Calculated properties

compound	space group	system	theory	remark	result
the reaction CHCCHCHCCH2C* → CHCCHCHC* + CH2C* on Ir(100)	-	-	harmonic transition-state theory on rev-vdW-DF2	this method missed its lab check on barriers	log10 k_fwd (s⁻¹) at 200 °C 2.2; log10 k_fwd (s⁻¹) at 300 °C 4.3; log10 k_fwd (s⁻¹) at 400 °C 5.7; log10 kb (s⁻¹ per site, unit coverages) at 300 °C 4.3
the gas-phase protolysis MoOF4 + H2O2 → MoO(OOH)F3 + HF	-	-	PBE0-D3(BJ)//ωB97X-D3(BJ)	the same calculation in ωB97M-V missed its lab check on activation energies	H(TS) − H(separated reactants) at 298 K on the singlet (S = 0) surface 30.2 kJ mol⁻¹
bixbyite yttrium oxide	-	point defect Bi_Y, 6-fold O-coordinated Y site, mean distance 2.28 Å, total magnetic moment 1 μB for q = +1 and 0 μB for q = 0	r²SCAN	one charge is never the lowest (negative U); the host also self-traps holes; such energies were too low in their lab check	vertical luminescence energy for valence-band hole capture, initial defect charge 0 0.16 eV; vertical absorption energy for exciting a valence band electron to the defect at charge +1 1.98 eV
Ge–O bond cleavage in Ge(OH)₃-OSiH₃ (a cluster model of SiGe oxide) by HF in aqueous solution	-	associative pathway, 4 additional explicit waters, etchant concentration 1 mol/L	r2SCAN-D4/SMD//B3LYP-D4	this method missed its lab check; the change with temperature is unreliable	log10 of the Eyring rate constant per bond (s⁻¹) at 80 °C and 1 M etchant 6.8
amorphous indium gallium zinc oxide with an atomic ratio of In:Ga:Zn = 1:3:2	-	Zn atom (bonded to 5 O; 3.68 Å from the defect) at an O vacancy holding one H (charge +1; as H on metal; the missing O was bonded to 2 In, 1 Ga and 1 Zn; nearest metals In at 2.0 Å, Zn at 2.1 Å, In at 2.4 Å, Ga at 3.0 Å and Ga at 3.3 Å)	r²SCAN	such values missed their lab check; a learned potential made the glass	⁶⁷Zn NQCC (C_Q) 26.9 MHz; EFG asymmetry parameter η 0.26
amorphous In-Zn mixed oxide with a molar In-to-Zn ratio of 5:1	-	In atom (bonded to 5 O; 3.72 Å from the defect) at an O vacancy (charge +2; the missing O was bonded to 3 In; nearest metals In at 1.9 Å, In at 2.1 Å, In at 3.0 Å, In at 3.6 Å and In at 3.7 Å)	r²SCAN	not checked against measurements; a learned potential made the glass; includes a lasting rearrangement of the glass; without the cell's charged background, about 0.2 eV higher per unit of positive charge; with the core hole its sign may differ	initial-state In 1s binding energy relative to the average for indium in the defect-free film 0.02 eV; defect-induced initial-state shift in the In 1s binding energy of the same atom -0.01 eV
the gas-phase oxidative addition Ru(CH3)Cp(CO) + CH3CH2I → Ru(C2H5)(CH3)CpI(CO)	-	-	ωB97X-D3(BJ)	-	Hirshfeld partial charge on the Ru atom of the first reactant 0.32 e; length of the reacting C–I bond in the second reactant 2.13 Å; Mayer bond order of the reacting C-I bond in the second reactant 1.03; Hirshfeld charge q(C) at the reaction centre of the second reactant -0.08 e
Si(100)-(2×1):Cl with Cl–Si–Si–Cl dimers	-	C atom (in CH3Zn; bonded to 3 H and Zn) of reacted ZnMe2 (split into CH3ClZn (with Cl from the slab, with no bond to the surface) and CH3 (on Si)), 0.85 nm⁻² coverage	HSE06 ΔSCF on r2SCAN+rVV10 geometries	its lab check passed, but had no case like this; other products may be lower	C 1s core-level binding energy (CLBE, from the surface's pre-adsorption vacuum level, aligned to one measured peak) 289.15 eV
rutile TiO2 with 1 Mg for Ti and 1 W for Ti in 16 formula units	-	lowest arrangement found, stress-free, space group Fmm2, the ideal rutile cell's axes a ≤ b	LDA	the same calculation in PBEsol on the r2SCAN+rVV10 structure missed its lab check	optical relative permittivity parallel to a 7.10; ion-clamped dielectric constant along b 7.10; high-frequency relative permittivity parallel to the c axis 8.27
ordered Hf₀.₅Zr₀.₅O₂	Pc, #7	Al_Zr–Hᵢ, polar orthorhombic phase, Hf and Zr in alternate (001) planes, charge -1, spin 1/2, about C1 symmetry, nucleus: Al with 6 O at 1.88 to 2.04 Å, part of the defect, 3.91 Å from the atom with the most spin	DD-PBE0 on HSE06 geometries	this charge is never the stable one; the isotropic part lacks core polarization	isotropic ²⁷Al HFCC 1.10 MHz; b(²⁷Al) = (A∥ − A_iso)/2 0.31 MHz
gaseous Cu(CH3N(CH3)CH2C(CH3)O)(dmap)	-	dmap: 1-dimethylamino-2-propoxide	ωB97X-D3(BJ)	-	permanent electric dipole moment (μ) 3.30 D
Os2Al3	I4/mmm	free-standing 1.88 nm thick (101) film, 31 atomic layers, both faces Al-terminated and cut 0.59 Å above the next Al layer	PBEsol on rescaled r2SCAN geometries	this method missed its lab check on elements' work functions	WF 4.00 eV
CH₃OH(ads) → CH₃O(ads) + H(ads) on Ru(0001) with 1.3 nm⁻² of preadsorbed 1,5-cyclooctadiene	-	1.59 nm² cell, cod: 1,5-cyclooctadiene	rev-vdW-DF2	not checked against measurements	reaction energy for separately adsorbed reactants and products -0.70 eV
aqueous cleavage of the Si-O bond of Si(OH)3-OSO2OH (a cluster model of SiO2 in sulfuric acid) by water (helped by NH3)	-	associative pathway, 3 additional explicit waters, etchant concentration 1 mol/L	ωB97M-V/C-PCM//B3LYP-D4	this method missed its lab check	free energy of activation ΔG_act (25 °C, max. rise from reactants or any prior minimum) 46.2 kJ mol⁻¹; log10 of the Eyring rate constant per bond (s⁻¹) at 25 °C and 1 M etchant 4.7
the gas-phase dissociative ionization e⁻ + TiCl2(OMe)2 → TiCl(OMe)2⁺ + Cl + 2 e⁻	-	-	CCSD(T)//ωB97X-D3(BJ)	not checked against measurements; some of this molecule's thresholds have a large triples correction	minimum energy thermochemically required for the reaction at 0 K 11.51 eV
titanium nitride (TiN)	Fm-3m, #225	ordered alloy with Mn on 1 of 8 Ti sites, neutral Ti7MnN8 cell of symmetry Fm-3m, in tension along [100], other stresses relaxed	r²SCAN	-	lateral strain ε_lat parallel to [010] at 1% axial extension -0.2 %; lateral strain ε_lat parallel to [010] at 2.5% axial extension -0.5 %; lateral strain ε_lat parallel to [010] at 5% axial extension -0.9 %; lateral strain ε_lat parallel to [010] at 7.5% axial extension -1.3 %; lateral strain ε_lat parallel to [010] at 10% axial extension -1.7 %; lateral strain ε_lat parallel to [010] at 12.5% axial extension -2.1 %
In₂O₃ (amorphous)	-	19 non-hydroxyl O atoms (those within 4 Å of the defect) at an O vacancy holding two H (charge +2; as one H on metal and a hydroxyl; the missing O was bonded to 4 In; nearest metals In at 2.1 Å, In at 2.1 Å, In at 2.4 Å, In at 2.6 Å and In at 3.5 Å)	r²SCAN	not checked against measurements; a learned potential made the glass; without the cell's charged background, about 0.2 eV higher per unit of positive charge	mean initial-state chemical shift in O 1s binding energy with respect to the same sites in the defect-free host 0.19 eV
an extra Sc atom in fluorosilicate glass (SiOF) with 7% F	-	charge +1, mean over cells	r²SCAN	the glass is a bond-switching model; an electronic state is unsure	Sc Bader charge, transition-state configuration of migration 1.68 e; total magnetization at the diffusion saddle point 0.7 μ_B; first-neighbor distance of Sc at the saddle point for migration 1.89 Å; E_strain of the glass (transition state of migration) 8.14 eV
gaseous SiH2(SiMe3)	-	name: dihydrido(trimethylsilyl)silicon	G0W0@ωB97X-D3(BJ)//ωB97X-D3(BJ)	not checked against measurements	EB of occupied level 13 (numbered from the HOMO, degenerate levels grouped) 23.1 eV
beta-silicon nitride	-	point defect H_N, 2c (on the threefold axis) N site, charge -2, H relaxed off the site, like an interstitial beside a vacancy, no free-carrier scattering, 1e20 defects/cm³, 300 K, relaxation-time approximation	PBEsol (partly with r2SCAN force constants) + T-matrix and Boltzmann transport	the same calculation in r2SCAN missed its lab check on dopants that give free carriers; the defect's scattering is probably a little low; this method makes the pure crystal's conductivity far too high; rough, as an atom is too loosely held to be harmonic	vibrational frequency below which modes carry 50% of the phonon heat flux 3.3 THz; phonon MFP at 50% thermal conductivity accumulation 250 nm
gaseous c-C4F8	-	name: octafluorocyclobutane	G0W0@ωB97X-D3(BJ)//ωB97X-D3(BJ)	-	EB of occupied level 7 (numbered from the HOMO, degenerate levels grouped) 19.6 eV
amorphous HfO₂ with 6.7 OH groups/nm²	-	Hf atom (in C6H17HfN2O; bonded to O and 2 N, and to 3 O of the surface) of the adsorbed product of the step O-Hf(NEtMe)3* + H2O → O-Hf(NEtMe)2(OH)* + HNEtMe (earlier: Hf(NEtMe)4 binds at O-H and loses NEtMe as HNEtMe), 0.84 nm⁻² coverage	HSE06 ΔSCF on r2SCAN+rVV10 geometries	its lab check passed, but had no case like this; one small patch, and a learned potential made the glass; the product may have lower forms; less sure for a transition metal in a compound	Hf 4f7/2 relative binding energy (substrate line set to zero) -0.59 eV
O vacancy whose neighbors include 2 N in place of 2 O, near the interface of a-HfO₂ on a-InGaZn₄O₇	-	0.6 Å into the a-InGaZn₄O₇ from interface 1	HSE	one site in one model; a nearby site is lower; a lower state of another sort isn't counted; includes a wider rearrangement of the stack; a lower structure may be missing; the defect moves or rebonds away from this site; an unsure charge correction; not checked against measurements	ΔE_pass vs. gas-phase N₂ and O₂ molecules, negative if exothermic, EF at the mid-gap of a-InGaZn₄O₇ 4.71 eV
gas-phase ligand-exchange reaction ReF₆ + AlH₃ → ReHF₅ + AlH₂F	-	-	transition-state theory with Eckart tunneling on ωB97M-V//ωB97X-D3(BJ)	not checked against measurements; overstated, as the saddle lies below the reactants; strong spin-orbit coupling is left out	base-10 logarithm of the limiting high-pressure rate constant k∞ in cm³ molecule⁻¹ s⁻¹ at 100 °C -13.5; base-10 logarithm of the limiting high-pressure rate constant k∞ in cm³ molecule⁻¹ s⁻¹ at 200 °C -13.5; base-10 logarithm of the limiting high-pressure rate constant k∞ in cm³ molecule⁻¹ s⁻¹ at 300 °C -13.4; base-10 logarithm of the limiting high-pressure rate constant k∞ in cm³ molecule⁻¹ s⁻¹ at 400 °C -13.4
N₂H₄* → NH₂NH* + H* step on the (211) facet of Rh precovered with 1.7 hfac per nm²	-	1.78 nm² cell, hfac: hexafluoroacetylacetonate	rev-vdW-DF2	the layer has a lower arrangement that the search missed; the barrier may be too high, as the path starts above the reactants' lowest state; the layer rearranges into a higher form than its reference, and a lower one may exist; the search may have missed a lower arrangement of the layer	breaking N-H bond distance at the TS 1.65 Å; imaginary frequency of the transition state (magnitude, rigid slab) 893 1/cm; net Bader charge of the adsorbate at the transition state 0.05 e; zero-point energy contribution to the forward activation barrier -0.27 eV
hexagonal zirconium (Zr)	P6₃/mmc, #194	interstitial N at the prismatic ⟨a⟩ edge dislocation, dislocation with 1/3⟨11-20⟩ Burgers vector on the (1-100) slip plane, line sense along [0001], supercell length 10.2 Å per defect along the line	GGA-PBEsol	-	nearest-neighbor distance of N at the dislocation core 2.20 Å; Loewdin partial charge of the nitrogen atom at the dislocation core -0.64 e; separation between the most favourable binding site and the centre of the dislocation core 4.0 Å; excess Voronoi volume of its most stable site in the clean dislocation core 3.5 %
one adsorbed cobalt atom at a step with a triangular microfacet (B type) on the (0001) surface of magnesium	-	-	r2SCAN+rVV10	this method missed its lab check on barriers; the search for paths was incomplete; the adatom is metastable, as it's lower once it enters or rearranges the surface; a saddle lies slightly off the traced path	hop barrier on the terrace at the top of the step 0.010 eV; edge-diffusion activation barrier at the lower step edge (hop mechanism) 0.258 eV; step-descent barrier by hopping, from the upper step edge 0.404 eV; Ehrlich–Schwoebel barrier for hopping (step-descent saddle energy minus terrace saddle energy) 0.394 eV; descent saddle-point energy for the exchange mechanism, relative to the upper-edge adsorption site 0.019 eV; Ehrlich–Schwoebel barrier for exchange (step-descent saddle energy minus terrace saddle energy) 0.009 eV
bare tetragonal SrTiO3(001), TiO2-ended	-	etch step ClF3(g) → Cl (on 2 O) + 3 F (each on 1 Ti) (ClF3 breaking its Cl-F bond), 1.21 nm² cell	r2SCAN+rVV10	not checked against measurements; a lower path may exist	energy barrier from the adsorbed state 0.12 eV; ΔETS (relative to the separated reactants) -2.25 eV; reverse barrier 3.29 eV
product adduct Mo(N(CH₃)₂)3(NH₂NH)···HN(CH₃)₂ of the gas-phase protolysis of Mo(N(CH₃)₂)4 by N₂H₄	-	2S+1 = 1	ωB97M-V//ωB97X-D3(BJ)	not checked against measurements	enthalpy relative to the separated reactants at 298 K -45.0 kJ mol⁻¹
sapphire (alumina)	-	point defect Ta_Al, charge +1, spin 1/2, about C1 symmetry, nucleus: Al with 6 O at 1.84 to 1.99 Å, 3.54 Å from the atom with the most spin	DD-PBE0 on HSE06 geometries	the isotropic part lacks core polarization	isotropic ²⁷Al HFCC 22.4 MHz; b(²⁷Al) = (A∥ − A_iso)/2 1.61 MHz
near-interface V_O plus F for SiO₂ on Si(001) (interface model 3)	-	1.8 Å into the a-SiO₂ from interface 1	HSE	one site in one model; its depth differs with its charge; not checked against measurements	energy released on binding a free F atom, with the defect in charge state 0 both before and after 4.22 eV; binding energy relative to an isolated F atom with the Fermi level at the Si conduction band minimum (positive = bound) 4.28 eV
elementary step SiIOC(CH₃)(CHC(CH₃)(O))* → SiOC(CH₃)(CHC(CH₃)(O))* + I* over the Co/Si-terminated CoSi₂(110) slab	-	-	optB88-vdW//rev-vdW-DF2	not checked against measurements	reaction energy for separately adsorbed reactants and products 0.22 eV